Calculated properties

YScPd2 (Fm-3m), neutral Y-on-Sc antisite, 32-atom cell
functional: HISS
density of states within about 0.4 eV of the Fermi level: 0.483 states/eV per atom

trigonal AuAgIn (P3m1), neutral V_Au center (site 4 of 4), 48-atom cell, from the pure elements
functional: r2SCAN+SOC
remark: doubtful: it includes the strain energy of another functional's geometry
formation energy: 0.4 eV

Sc4CNSe2 (P2/m), Ta substituting for Sc (next to 2 C and 1 N), 1 in 16
functional: r2SCAN
density of states within about 0.4 eV of the Fermi level: 0.295 states/eV per atom

tetragonal CsNa3La2Ru2O12 (P-4m2)
functional: SevenNet-l3i5 (machine-learned potential)
volume: 16 Å³ per atom

tetragonal AuAg3 (I4/mmm)
functional: r2SCAN
lattice constant a: 4.108 Å
lattice constant c: 8.218 Å

tetragonal TbScGe (I4/mmm)
functional: PBEsol
magnetic moment: 2.1 μB per atom

orthorhombic SiTe (Cmc21), sheet, 1 layer
functional: SCAN+rVV10
formation energy: 0.1 eV per atom

rhombohedral Sc2InSe (R-3m), (11-20) facet, 7.3 Å film
functional: LDA
density of states within about 0.2 eV of the Fermi level: 0.915 states/eV per atom

trigonal Hf3Co2Ga4 (P3), neutral V_Ga center (9-fold site), 27-atom cell, from the pure elements
functional: HSE06
remark: doubtful: it includes the strain energy of another functional's geometry
formation energy: 1.6 eV

monoclinic ZrTiCo2Ge2 (Cm)
functional: PBEsol
density of states within about 0.4 eV of the Fermi level: 0.799 states/eV per atom
energy of mixing from TiCoGe and ZrCoGe in the P63mc structure: -3.563 meV/atom

trigonal Ti2TaAlC2 (P-3m1)
functional: BEEF-vdW
density of states within about 0.4 eV of the Fermi level: 0.346 states/eV per atom

trigonal GeGaSbSe (P3m1), sheet, 1 layer
functional: r2SCAN+D3(BJ)
cleavage energy: 0.3 J/m²

Nb2C (P-3m1), Sr substituting for Nb, 1 in 18
functional: PBEsol
density of states within about 0.4 eV of the Fermi level: 0.584 states/eV per atom

hexagonal MoN (P63/mmc)
functional: r2SCAN
density of states within about 0.4 eV of the Fermi level: 0.390 states/eV per atom

monoclinic BaAs3 (C2/m)
functional: r2SCAN
density of states within about 0.4 eV of the Fermi level: 0.095 states/eV per atom

Ruddlesden-Popper Sr2TiO4 (I4/mmm), (001) surface, 12.5 Å film
functional: HSEsol
electron affinity: 1.6 eV

In5GaP6 (C2)
functional: SevenNet-0 (machine-learned potential)
bulk modulus: 58 GPa

orthorhombic Sr2Pb (Pnma), (001) facet, 20.2 Å film
functional: PBEsol
surface energy: 0.6 J/m²

trigonal Sr3Ga3Ge2TaO14 (P321), Al_Ge center, 1 in 4
functional: AM05
remark: doubtful: it includes the strain energy of another functional's geometry
substitution energy: -0.7 eV

tetragonal TiV3 (P4/nmm), (101) facet, 8.7 Å film
functional: BEEF-vdW
work function: 3.8 eV

tetragonal ZrCuAl2 (P4/mmm), neutral C_i center, 32-atom cell
functional: SG4
density of states within about 0.4 eV of the Fermi level: 0.363 states/eV per atom

monoclinic Bi2Se3O10 (C2/c)
functional: LDA
remark: doubtful: it includes the strain energy of another functional's geometry
formation energy: -1.2 eV per atom

rhombohedral Te2As2Se (R-3m)
functional: PBEsol+D3(BJ)
volume: 25 Å³ per atom

NiTa2Se6 (C2/m), sheet, 1 layer
functional: HSE06+D3(BJ)
remark: doubtful
work function: 5.2 eV